Calculated properties

Sn2Ti5C3 (R-3m, no. 166)
functional: r2SCAN
shear modulus G: 114 GPa
Young's modulus: 277 GPa
Poisson's coefficient ν: 0.21
density: 6.12 g/cm3
K: 160 GPa
AU: 0.01